tetragonal Zn3Cd2Te5 [I-4m2, #119]; PET-OMat-S (machine-learned potential); G_Hill: 18.12 GPa; aggregate Young's modulus Y (VRH): 47.10 GPa; single-crystal elastic constant C11: 67.18 GPa; single-crystal elastic constant C12: 18.04 GPa; single-crystal elastic constant C13: 31.84 GPa; single-crystal elastic constant C33: 55.20 GPa
tetragonal NbSbP2O10 [P4mm, #99]; SevenNet-0 (machine-learned potential); volume: 12 A^3/atom
L12 Ru3Nb, -0.8% biaxial strain in the (111) plane; r2SCAN meta-GGA; lattice parameter along the a axis: 3.857 Å; crystallographic density Dx: 11.46 g/cm^3; mean NN distance: 2.716 Å; minimum first-shell coordination distance d_min of Nb: 2.716 Å; maximum distance from Nb to its first-shell neighbors: 2.739 Å; strain perpendicular to the (111) plane: 0.499 %
orthorhombic GaSc4N5 [Immm, #71]; DFT (PBEsol); harmonic average of the effective mass of holes over crystal directions: 0.405 m_0; G_Hill: 143.7 GPa; aggregate Young's modulus Y (VRH): 351.9 GPa; ν_VRH: 0.224; isotropic aggregate VP: 9.088 km s⁻¹
rhombohedral IrAgS2 [R-3m, #166], on the lattice of AuIrS2; HSE06 hybrid DFT; mean NN distance: 2.332 Å; Ag-site bond length averaged over the 2 nearest neighbours: 2.324 Å
monoclinic MgNaRbO2 [C2/c, #15], at 15 GPa; r2SCAN meta-GGA; softest optical mode frequency at q = 0 (negative if unstable): 78.41 1/cm; mean high-frequency relative permittivity: 2.881; static refractive index n(0) averaged over directions: 1.697
MgHgTe2 [Pmn21], at 1 GPa; DD-PBE0; calculated Eg: 1.3 eV
rhombohedral GaCuNiLa [R3m, #160]; DFT (PBEsol); density of electronic states g(E) within roughly 0.2 eV on either side of the Fermi level: 0.695 states/eV per atom; mean Fermi speed: 4.026 10⁵ m/s
tetragonal AlPd2Nb [P4/mmm, #123], at 2 GPa; HSE06 hybrid DFT; density of electronic states g(E) within roughly 0.2 eV on either side of the Fermi level: 0.480 states/eV per atom; mean Fermi speed: 5.656 10⁵ m/s
tetragonal RuTi2B2 [P4/mbm, #127]; DFT (PBEsol) (remark: doubtful); bulk resistivity at room temperature: 26 uOhm cm
rhombohedral Ga2In3P4Sb [R3m, #160], +1.6% biaxial strain in the (0001) plane, other dimensions held; HSE06 hybrid DFT; energy relative to the unstrained structure: 6.045 meV/atom; average in-plane stress (σxx + σyy)/2 (tensile > 0): 2.316 GPa
monoclinic Cd2Pb2S3Te [Pm, #6]; DFT-LDA (remark: doubtful: it includes the strain energy of another functional's geometry); heat of formation: -0.4 eV/atom
cubic Co4NiTi [F-43m, #216], on the lattice of TiIrCo4; rev-vdW-DF2 (remark: doubtful); magnetic moment per atom: 0.9 μB per atom
rhombohedral CuCaF6 [R-3, #148], +1.6% biaxial strain in the (0001) plane, other dimensions held; DFT (PBEsol); magnetic moment per atom: 0.1 μB per atom
rhombohedral Al6GaP4As3 [R3m, #160]; rev-vdW-DF2; CBM effective mass: 0.34 m_0
orthorhombic Ni2LaPC [Cmcm, #63]; HISS+SOC; calculated Eg: 0.0 eV
Mg3ZnSTe3 [R3m]; r2SCAN meta-GGA (remark: without LO-TO splitting); ω_max(Γ): 299 1/cm
hexagonal NiTiGe [P-6m2, #187], on the lattice of TiIrGe; r2SCAN meta-GGA (remark: doubtful); maximum local spin moment: 0.133 μB
tetragonal La2EuO4I [P4/mmm, #123]; LDA+U (remark: doubtful); harmonic average of the effective mass of holes over crystal directions: 2.775 m_0
Al4AsSb3 [P3m1]; DFT (PBEsol); lattice parameter along the a axis: 4.266 Å; unit cell dimension c: 14.05 Å; crystallographic density Dx: 4.112 g/cm^3; mean NN distance: 2.589 Å
hexagonal GeSiC2 [P-6m2, #187], -0.5% uniaxial strain along [11-20]; r2SCAN+rVV10; volume: 15 A^3/atom
Ti3TaNb2W3Al3 [Cmm2]; PET-OMAD-S (machine-learned potential); G_Hill: 70.62 GPa; aggregate Young's modulus Y (VRH): 184.5 GPa; highest Γ-point phonon frequency of the simulation cell: 324.9 1/cm; mixing enthalpy with respect to P4mm TiNbWAl and P4mm TiTaWAl: 0.204 meV/atom; ν_VRH: 0.306; isotropic aggregate VP: 5.083 km s⁻¹
Ga2Al3PSb4 [R3m], +4.5% shear strain between [0001] and [11-20]; DFT (PBEsol); energy relative to the unstrained structure: 4.803 meV/atom; τ_shear: 1.265 GPa
η-Ti3N2; r2SCAN meta-GGA; softest optical mode frequency at q = 0 (negative if unstable): 154.3 1/cm